Calculated properties

Task: estimate the revPBE result for the (11-20) surface of w-BN (P63mc) (10.2 Å film) (remark: doubtful: it includes the strain energy of another functional's geometry).
Answer: surface energy per unit area 2.00 J/m2

Task: estimate the DFT-PBEsol result for the CsCl-type MgPd(110) surface (Pm$\bar{3}$m) (t$_{film}$ = 11.3 Å).
Answer: surface energy per unit area 1.36 J/m2

Task: estimate the DFT (r2SCAN) result for the chalcopyrite MgSiAs$_{2}$(110) surface (t$_{film}$ = 12.6 Å) (remark: doubtful: it includes the strain energy of another functional's geometry).
Answer: surface energy per unit area 0.75 J/m2

Q: What does DFT-PBE give for the Zn$_{5}$S$_{4}$Te(100) surface (I$\bar{4}$m2) (t$_{film}$ = 5.9 Å) (remark: doubtful: it includes the strain energy of another functional's geometry)?
A: The surface energy per unit area is 0.37 J/m2.

Task: estimate the PET-OMat-S (machine-learned potential) result for the (110) surface of InCo (Pm-3m) (4.3 Å film).
Answer: surface energy per unit area 1.00 J/m2

Task: estimate the DFT-PBEsol result for the WIrO$_{4}$(001) surface (P2$_{1}$/c) (t$_{film}$ = 10.4 Å) (remark: doubtful: it includes the strain energy of another functional's geometry).
Answer: surface energy per unit area 1.08 J/m2

Task: estimate the PET-MAD-S 1.6 (machine-learned potential) result for the (111) surface of Ni3Si (Pm-3m) (8.1 Å film).
Answer: surface energy per unit area 2.14 J/m2

Task: estimate the revPBE result for the (10-10) surface of hcp Hf (P63/mmc) (10.9 Å film) (remark: doubtful: it includes the strain energy of another functional's geometry).
Answer: surface energy per unit area 1.79 J/m2

Task: estimate the EAM (force field) result for the CuAl$_{3}$(10$\bar{1}$0) surface (P$\bar{3}$m1) (t$_{film}$ = 9.6 Å).
Answer: surface energy per unit area 0.93 J/m2

Q: What does PET-OMat-S (machine-learned potential) give for the WAl$_{4}$(110) surface (I4/m) (t$_{film}$ = 13.9 Å)?
A: The surface energy per unit area is 1.60 J/m2.

Q: What does DFT-PBE give for the InGaAs$_{2}$(11$\bar{2}$0) surface (P3m1) (t$_{film}$ = 4.2 Å)?
A: The surface energy per unit area is 0.33 J/m2.

Task: estimate the MACE-MPA-0 (machine-learned potential) result for the Ga$_{5}$P$_{4}$As(11$\bar{2}$0) surface (R3m) (t$_{film}$ = 7.9 Å).
Answer: surface energy per unit area 0.68 J/m2

Q: What does SCAN give for the Al$_{2}$AsSb(11$\bar{2}$0) surface (R3m) (t$_{film}$ = 10.5 Å) (remark: doubtful: it includes the strain energy of another functional's geometry)?
A: The surface energy per unit area is 0.70 J/m2.

Q: What does PET-OMat-S (machine-learned potential) give for the (110) surface of Heusler MnRh2Sn (Fm-3m) (6.6 Å film)?
A: The surface energy per unit area is 1.36 J/m2.

Q: What does MACE-MPA-0 (machine-learned potential) give for the FeSi-type PtGa(001) surface (t$_{film}$ = 7.5 Å)?
A: The surface energy per unit area is 0.90 J/m2.

Task: estimate the DFT-PBEsol result for the HfTiGe$_{2}$Si$_{2}$(110) surface (F222) (t$_{film}$ = 8.6 Å).
Answer: surface energy per unit area 2.15 J/m2